Simulation summary

[DFT-r2SCAN] Pt5Rh4, thin film exposing the (110) face, about 12 Å thick ({100} on the underlying cubic axes): calculated band gap = 0.00 eV
[HISS] cubic GaMg3 (space group Pm-3m): calculated band gap = 0.00 eV
[mTASK] GaAl2B2N5 (space group Imm2), (010) surface, 21.4 Å film (remark: doubtful: the result may have an error that comes from the set-up or the analysis): calculated band gap = 3.45 eV
[DFT-PBEsol] orthorhombic Zn2AgPd6(010) (space group Fmmm), 10.9 Å film: calculated band gap = 0.00 eV